Calculated properties

According to RPBE, Mg_2 cluster on the clean W-terminated WC(0001) surface (lowest form found, unreacted with the surface) (remark: the same calculation in r2SCAN+rVV10 missed its lab check) has a binding energy per atom against isolated adatoms (positive if bound) of 0.15 eV, an energy to detach one atom as an isolated adatom of 0.30 eV, an energy per atom relative to the bulk metal of -0.10 eV and a binding energy per atom against free atoms (positive if bound) of 1.43 eV.
According to PBEsol, orthorhombic antipolar HfO<sub>2</sub> (space group No. 61, Pbca) containing lanthanum on 6.25% of its cation sites and charge-balancing oxygen vacancies on 1.56% of its O sites (clamped to the polar phase's (001) plane at -3% biaxial strain, in its own lowest orientation, one quasi-random Hf30La2O63 cell) (remark: not checked against measurements) has an energy relative to the polar Pca21 film of -74.5 meV per formula unit.
At the HSE06 level, Zr on Si's site next to interstitial Li in α-quartz SiO2 (P3221) (charge 0, spin 1/2, about C2 symmetry, nucleus: Si with 4 O at 1.59 to 1.62 Å, 3.2 Å from the atom with the most spin, mean of 2 alike) (remark: the isotropic part lacks core polarization) shows a principal ²⁹Si hyperfine value (smallest in size) of -2.49 MHz, a principal ²⁹Si hyperfine value (middle in size) of -2.94 MHz and a principal ²⁹Si hyperfine value (largest in size) of -3.87 MHz.
According to r2SCAN+rVV10, the band of the rock of CH3 bonded to Al (mixed with the rock of CH3 bonded to Al and Hf; 2 modes per cell) at the reacting site after the step O-H* + AlMe3 → O-AlMe2* + CH4 on hydroxylated m-HfO<sub>2</sub>(-111) surface (OH coverage: 2.3 nm⁻² terminal, 2.3 nm⁻² bridging) (1.3 nm² cell) (remark: not checked against measurements; the product may have lower forms) has an infrared intensity (per cell, field normal to the surface) of 35 km/mol.
According to CCSD(T)//ωB97X-D3(BJ), the gas-phase dissociative ionization e⁻ + ZrF2(NMe2) → ZrF2 + NMe2⁺ (rearranged) + 2 e⁻ (remark: not checked against measurements; a ground state's spin is unsure) has a thermochemical threshold energy at 0 K of 10.00 eV.
According to r2SCAN molecular dynamics, one impact of a neutral 25 eV Ne atom on Cl-passivated 2×1 Si(100) surface with each dimer atom capped by a single Cl (incident along the normal, aimed at a point 0.1 Å from the highest Si atom, on a line that passes 0.75 Å from Cl 1.9 Å above the top and 0.10 Å from Si at the top, slab at 0 K, depths below the host's highest atom, negative above it) (remark: one trajectory, not a mean) has a distance from the projectile to its nearest atom (at 0.8 fs) of 3.21 Å, a distance from the projectile to its nearest atom (at 5 fs) of 2.59 Å, a distance from the projectile to its nearest atom (at 9.3 fs) of 1.98 Å, a distance from the projectile to its nearest atom (at 13.9 fs) of 1.48 Å, a distance from the projectile to its nearest atom (at 16.3 fs) of 1.40 Å and a distance from the projectile to its nearest atom (at 20.5 fs) of 1.65 Å.
At the r2SCAN+rVV10 with HSE06 band edges level, Li<sub>i</sub> in wurtzite CdSe (in the growth that favours it most, with chemical potentials relative to the elements of -1.41 eV for Li) (remark: a lower state may be missing; not checked against measurements) shows a formation energy with Fermi level at valence band top (charge +1) of -0.93 eV and a formation energy with Fermi level in mid gap of -0.14 eV.
At the HSE06 level, Mg<sub>Si</sub>–Ti<sub>Si</sub> in β-Si<sub>3</sub>N<sub>4</sub> (P6<sub>3</sub>/m) (in its lowest form at each charge) (remark: not checked against measurements) shows a relaxation volume (charge 0) of 13.3 Å³, a slope of the formation energy with tensile biaxial strain in the (001) plane (charge 0) of -493 meV/%, a slope of the formation energy with tensile strain under uniaxial stress along [100] (charge 0, minimum over orientations) of -241 meV/% and a slope of the formation energy with tensile strain under uniaxial stress along [100] (charge 0, maximum over orientations) of -89 meV/%.
According to r2SCAN ΔSCF on r2SCAN+rVV10 geometries, a surface Ta atom (bonded to 5 N, and to O of the adsorbate; 0.6 Å below the adsorbate-free surface's top heavy atom; one of 2 alike) beside intact adsorbed EtCOOH on clean cubic TaN(100) in a distorted geometry (coverage 0.65 per nm²) (remark: its lab check passed, but had no case like this; the thin slab distorts; the surface is metastable, as it has a lower form; the slab is probably too thin, so it may be 0.4 eV off; at best metastable, as a reacted form is lower) has a core-level Ta 4f7/2 binding-energy shift (relative to the substrate's own line) of -0.13 eV, an initial-state part of the Ta 4f7/2 shift (relative to the substrate's own line) of -0.26 eV and a final-state (screening) part of the Ta 4f7/2 shift (relative to the substrate's own line) of 0.13 eV.
At the HSE06 ΔSCF level, a Hf atom (bonded to 1 H at 1.90 Å and 5 O at 2.04 to 2.16 Å; bonded to the added H; 1.5 Å into the amorphous HfO2 from the interface) at an O vacancy with added H (charge +1; 0.5 Å into the amorphous HfO2 from the interface) in a stack of amorphous HfO<sub>2</sub> film on amorphous Al<sub>2</sub>O<sub>3</sub> (remark: atoms' shifts narrowly missed their lab check; one small model of the interface; includes a wider rearrangement of the stack; atoms move off their sites; the frozen core made Hf's shifts 21% too large in test molecules) shows a core-level Hf 4f binding-energy shift (relative to the mean line inside the amorphous HfO2 without the defect) of 0.01 eV.
At the ωB97M-V/C-PCM//B3LYP-D4 level, the aqueous oxidation of the Si-H bond of Si-H on the dimer of a nine-atom cage cut from Si(100) and capped with H (a cluster model of silicon) by peracetic acid (3 further explicit waters, etchant at 1 mol/L, one-step oxidation) (remark: this method missed its lab check) shows a Gibbs energy of the transition state relative to the separated reactants (Si-O forms, H-O forms, Si-H breaks, O-O breaks and H transfer, 25 °C) of 148.4 kJ/mol.
According to r2SCAN+rVV10, a vacuum-separated Hf<sub>0.5</sub>Zr<sub>0.5</sub>O<sub>2</sub> (111) slab containing 5 cation planes and constructed from the non-centrosymmetric orthorhombic structure (space group Pca2_1) (polar axis c, Hf and Zr in alternate planes, with 4 × (O replaced by NH) on each face per 45 Å² cell) (remark: not checked against measurements) has a change from the bulk in the spacing between cation layers 1 and 2 (counted from the polarization's positive face) of -1.9 %, a change from the bulk in the spacing between cation layers 2 and 3 (counted from the polarization's positive face) of 0.6 %, a change from the bulk in the spacing between cation layers 3 and 4 (counted from the polarization's positive face) of 0.4 % and a change from the bulk in the spacing between cation layers 4 and 5 (counted from the polarization's positive face) of -3.0 %.
According to DLPNO-CCSD(T)/CBS//B3LYP-D4 plus ωB97M-V/SMD solvation, the aqueous cleavage of the Si-H bond of SiH2(CH3)-H (a cluster model of hydrogen-rich SiC or SiCO) by HF (3 further explicit waters, etchant at 1 mol/L, direct path with no adduct) (remark: this method missed its lab check) has a Gibbs energy of the reactant complex relative to the separated reactants (25 °C) of 27.0 kJ/mol, a Gibbs energy of the transition state relative to the separated reactants (Si-F forms, Si-H breaks and 4 H transfers, 25 °C) of 110.2 kJ/mol and a Gibbs energy of the product complex relative to the separated reactants (25 °C) of -60.9 kJ/mol.
According to HISS, substitutional N on the O site in amorphous Ga-Zn-O (Ga:Zn = 5:1) (at an O site originally bonded to Ga at 1.84 Å, Ga at 1.86 Å, Ga at 2.01 Å, Fermi level at the conduction band minimum, against ½N2 and ½O2) (remark: a learned potential made the glass; not checked against measurements, and a related check on crystals missed; a single hole may be bound too weakly; one site in one model; may include the glass's own relaxation) has a formation energy (charge 0) of 4.51 eV.
According to r2SCAN+rVV10//rev-vdW-DF2, the reaction HCOOH* → HCO* + OH* on Ir(111) precovered with 2.5 Me-amd per nm² (1.61 nm² cell, Me-amd: N,N'-dimethylacetamidinate) (remark: not checked against measurements) has a reaction energy (each species adsorbed separately) of 0.01 eV.
At the rev-vdW-DF2 level, Rh(Me-amd)(CO)2 adsorbed on Rh(111) precovered with 6.4 CH3 per nm² (1.57 nm² cell, Me-amd: N,N'-dimethylacetamidinate) (remark: this method missed its lab check on clean surfaces) shows an adsorption energy (negative if bound) of -2.50 eV.
According to binary-encounter-Bethe (BEB) theory on G0W0 levels//ωB97X-D3(BJ), gaseous MoCp(allyl)(CO) (name: (allyl)(carbonyl)(cyclopentadienyl)molybdenum) (remark: not checked against measurements; a ground state's spin is unsure) has an electron-impact ionization rate coefficient (Maxwellian electrons, kT = 2 eV) of 2.1e-15 m³/s, an electron-impact ionization rate coefficient (Maxwellian electrons, kT = 3 eV) of 1.2e-14 m³/s, an electron-impact ionization rate coefficient (Maxwellian electrons, kT = 5 eV) of 5.6e-14 m³/s and an electron-impact ionization rate coefficient (Maxwellian electrons, kT = 10 eV) of 2.4e-13 m³/s.
According to r2SCAN, an In atom (bonded to 5 O at 2.05 to 2.17 Å) in amorphous In-Ga-Zn-O (In:Ga:Zn = 5:1:6) (defect-free, quenched sample 5) (remark: such values missed their lab check, which had only other elements; a learned potential made the glass) has a quadrupole coupling C_Q of ¹¹⁵In of 207 MHz and a field-gradient asymmetry η of 0.52.
At the r2SCAN+rVV10 level, the band of the in-plane vibration of H bonded to three Mo (mixed with the up-and-down vibration of H bonded to three Mo; the higher in wavenumber of 2 such; one mode per cell) at the reacting site before the step OMe* + H* → MeOH (earlier: MeOH dissociates at a bond to H) on clean Mo(110) (1.1 nm² cell) (remark: such values missed their lab check in r2SCAN+rVV10) shows a harmonic wavenumber of 843 cm-1 and a harmonic wavenumber with D in place of H of 598 cm-1.
According to HSE06 on r2SCAN geometries, an O atom (bonded to 2 In and 2 Zn; 3.68 Å from the defect) at an O vacancy holding two H (charge +2; as one H on metal and a hydroxyl; the missing O was bonded to 1 Ga and 2 Zn; nearest metals Ga at 1.9 Å, Zn at 2.0 Å, Zn at 2.5 Å, Ga at 3.3 Å and Zn at 3.4 Å) in amorphous In-Ga-Zn oxide (In:Ga:Zn = 1:1:2) (remark: such values missed their lab check; a learned potential made the glass) has a quadrupole coupling C_Q of ¹⁷O of 3.57 MHz.
According to HSE06, Os on Ti's site in rutile TiO2 (P42/mnm) (charge -1, spin 1/2, about C2h symmetry, nucleus: O with 2 Ti at 1.87 to 1.93 Å and 1 Os at 2.06 Å, 2.06 Å from the atom with the most spin, mean of 2 alike) has an isotropic ¹⁷O hyperfine coupling a of -0.33 MHz, an axial ¹⁷O hyperfine coupling b (A∥ = a + 2b) of 0.58 MHz, a quadrupole coupling eQVzz/h of ¹⁷O of -3.74 MHz, a field-gradient asymmetry η of 0.62, a net spin on the atom (in its Voronoi cell) of 0.004 electrons and a net p spin on the atom (in its PAW sphere) of 0.001 electrons.
At the rev-vdW-DF2 level, the reaction Ni(CH2CHCH2)(Cp)* → Ni(CH2CHCH2)* + (Cp)* on Ni-terminated δ-Ni2Si(100) (axes b < a < c) precovered with 22.9 Ni per nm² (1.05 nm² cell) (remark: the program warned about an electronic state) shows a Ni-C distance in the transition state (breaking bond) of 2.69 Å, a magnitude of the transition state's imaginary frequency (rigid slab) of 74 cm-1, a net Bader charge on the adsorbate in the transition state of -0.74 e and a zero-point correction to the forward barrier of -0.01 eV.
At the r2SCAN on HSE06 geometries level, F on N's site next to Fe on Ga's site in wurtzite GaN (P63mc) (charge +1, spin 2, about Cs symmetry, nucleus: Ga with 4 N at 1.91 to 1.95 Å, 3.31 Å from the atom with the most spin) shows a quadrupole coupling eQVzz/h of ⁶⁹Ga of -8.57 MHz and a net spin on the atom (in its Voronoi cell) of 0.010 electrons.
According to LAK on r2SCAN geometries, an O atom (bonded to 1 In and 3 Zn; 3.56 Å from the defect) at an O vacancy (charge +2; the missing O was bonded to 1 In and 3 Zn; nearest metals Zn at 2.1 Å, Zn at 2.1 Å, In at 2.5 Å, Zn at 2.8 Å and In at 3.3 Å) in amorphous In-Zn-O with In:Zn = 1:3 (remark: such values missed their lab check; a learned potential made the glass) has a quadrupole coupling C_Q of ¹⁷O of -1.46 MHz.